Ir(111)–CaSnO$_{3}$(001) (orthorhombic perovskite structure) interface / r2SCAN+rVV10 with HSE06 band edges / Schottky barrier height for electrons: 1.22 eV
Co(0001)–SiC(11$\bar{2}$0) (4H structure) interface / r2SCAN+rVV10 with HSE06 band edges / Schottky barrier height for electrons: 1.56 eV [experiment: Co on SiC (6H): Schottky barrier for electrons = 1.39 eV (300 K, n-type, linear fit in T, C-V)]
film of MoN(10$\bar{1}$0) on AgIn$_{5}$Se$_{8}$(001) / r2SCAN+rVV10 (remark: this method failed a lab check: work of separation) / work of separation (WoS): 0.97 J m-2
crystalline IrW gate electrode on amorphous Al$_{2}$O$_{3}$, interfacial oxygen 4.5 nm⁻² / DFT-r2SCAN (remark: a learned potential made the glass) / work function Φ of the detached electrode: 5.599 eV / rigid work of separation: 1.969 J m-2
MoB$_{2}$(10$\bar{1}$4) on a hexagonal ZnS(10$\bar{1}$0) [4H polytype] substrate / r2SCAN+rVV10 with HSE06 band edges (remark: this method failed a lab check: a barrier's change between two metals on one substrate) / Schottky barrier height for electrons: 1.51 eV / Schottky barrier height for holes: 1.93 eV
largely disordered LaMg gate electrode on amorphous Al$_{2}$O$_{3}$, interfacial oxygen 4.5 nm⁻² / DFT-r2SCAN (remark: a learned potential made the glass) / work function Φ of the detached electrode: 2.895 eV
IrSi/Si(001) Schottky contact, with segregated In / r2SCAN with HSE06 band edges (remark: this method failed its lab check) / Schottky barrier height for electrons: 0.68 eV / Schottky barrier height for holes: 0.44 eV
film of TaMoN(001) on AlSb(100) / r2SCAN+rVV10 (remark: this method failed a lab check: work of separation) / work of separation (WoS): 1.41 J m-2
In(101)–Y$_{2}$Si$_{2}$O$_{7}$(110) (thortveitite structure) interface / r2SCAN+rVV10 (remark: this method failed a lab check: a work of adhesion's change between two substrates) / interfacial cleavage energy: 0.53 J m-2 / work of adhesion (limited to the metal's work of cohesion): 0.53 J m-2 / θ$_{c}$: 88 degrees
largely disordered La3W on amorphous HfO2 / DFT-r2SCAN (remark: a learned potential made the glass) / work function Φ of the detached electrode: 2.736 eV / rigid work of separation: 3.618 J m-2
Pt$_{3}$In/AlGaN$_{2}$(10$\bar{1}$0) Schottky contact / r2SCAN with HSE06 band edges (remark: this method failed its lab check) / Schottky barrier height for electrons: 2.22 eV / Schottky barrier height for holes: 1.96 eV
Ir gate electrode on amorphous ZrO$_{2}$ / r2SCAN with HSE06 band edges (remark: a learned potential made the glass; doubtful) / Schottky barrier height for holes: 3.106 eV
film of WS$_{2}$(0001) on KMgF$_{3}$(100) / r2SCAN+rVV10 / work of separation (WoS): 0.36 J m-2 / shortest nearest-neighbor distance across the interface: 2.90 Å / interface dipole (ID): -0.34 eV
ScRh$_{3}$/GaN(000$\bar{1}$) Schottky contact / DFT-r2SCAN / interfacial energy σ: 0.69 J m-2
amorphous Si$_{0.9}$B$_{0.1}$O$_{1.95}$ on SiGe / dielectric-dependent PBE0 (remark: a learned potential made the glass; this method failed its lab check) / calculated insulator bandgap E$_{g}$: 10.020 eV
Pt substituting for Ti at the Ti$_{5}$Si$_{3}$(10$\bar{1}$1)/Si(001) interface, 1.69×10¹⁴ per cm² / DFT-r2SCAN (remark: another sort of site lies lower; a nearly equal site gives another shift; the contact is strongly strained; an idealized interface; this method failed its lab check) / total energy with the impurity replacing Si in the interior of Si minus that with it at the main interface site: 1.65 eV / energy for Si-site substitution in the second atomic layer of Si with respect to the main interfacial site: -0.55 eV / energy change on moving the impurity from the main interface site to a substitutional site in the first silicon atomic layer: -0.71 eV / ΔE vs. main interface site (Ti site, Ti$_{5}$Si$_{3}$ atomic layer 1): 0.00 eV / energy on the Ti site in the third Ti$_{5}$Si$_{3}$ atomic layer relative to the main interface site: 0.13 eV / impurity energy on the Ti sublattice in the fourth atomic plane of Ti$_{5}$Si$_{3}$, referenced to the principal interfacial site: 0.14 eV